Crystal	Space group	Case	Functional	Result
YScPdZn	Amm2	-	PET-OMat-S (machine-learned potential)	lowest optical phonon at the zone centre (negative if imaginary) 95.19 cm⁻¹
Ti$_{3}$VC$_{4}$	Cmmm	-	GFN1-xTB (tight binding)	lowest optical phonon at the zone centre (negative if imaginary) 193.4 cm⁻¹
PbCl$_{4}$	C2/c	at p = 3 GPa	rVV10	lowest optical phonon at the zone centre (negative if imaginary) 38.08 cm⁻¹
Bi$_{2}$FeBa$_{3}$O$_{9}$	P$\bar{3}$m1	+2.25% shear deformation between [11$\bar{2}$0] and [1$\bar{1}$00]	PET-OMat-S (machine-learned potential)	lowest optical phonon at the zone centre (negative if imaginary) 51.73 cm⁻¹
SnCdCu$_{2}$Te$_{4}$	I$\bar{4}$2m	+0.8% strain applied along the [001] axis	PBEsol	lowest optical phonon at the zone centre (negative if imaginary) 42.15 cm⁻¹
AuNb	Cmme	-	LDA	lowest optical phonon at the zone centre (negative if imaginary) 42.02 cm⁻¹
WCu2In	P4/mmm	-	PET-MAD-S 1.6 (machine-learned potential)	lowest optical phonon at the zone centre (negative if imaginary) 76.40 cm⁻¹
CuF$_{3}$	C2/m	under biaxial strain of -1.6% in the (001) plane	rVV10	lowest optical phonon at the zone centre (negative if imaginary) 150.8 cm⁻¹
Al$_{2}$In$_{4}$AsPSb$_{4}$	C2	at p = 1 GPa	HSE06	lowest optical phonon at the zone centre (negative if imaginary) 42.03 cm⁻¹
Al$_{2}$CaP$_{2}$	R$\bar{3}$m	-	r2SCAN	lowest optical phonon at the zone centre (negative if imaginary) 125.6 cm⁻¹; mean lattice thermal conductivity at 300 K 19.97 W/(m K); lattice thermal conductivity across the c axis at 300 K 21.27 W/(m K); lattice thermal conductivity along the c axis at 300 K 17.37 W/(m K); mean lattice thermal conductivity at 300 K with a single isotope of each element 20.36 W/(m K)
Sn$_{2}$CaS$_{3}$	P$\bar{3}$m1	-	PET-MAD-S 1.6 (machine-learned potential)	lowest optical phonon at the zone centre (negative if imaginary) 28.09 cm⁻¹
CuScSe$_{2}$	R$\bar{3}$m	-	PBEsol	lowest optical phonon at the zone centre (negative if imaginary) 57.84 cm⁻¹